Computed values

diamond-cubic Ge [Fd-3m], divacancy, at the measured lattice, charge -2, spin 1, about C2h symmetry, nucleus: Ge with 4 Ge at 2.45 to 2.52 Å, 2.52 Å from the atom with the most spin, mean of 4 alike
functional: DD-PBE0 on HSE06 geometries
remark: the ground state is unsure; probably depends on the cell's size; the isotropic part lacks core polarization
⁷³Ge Fermi contact hyperfine interaction: -5.09 MHz
b(⁷³Ge) (hyperfine tensor with A∥ = a + 2b): -0.91 MHz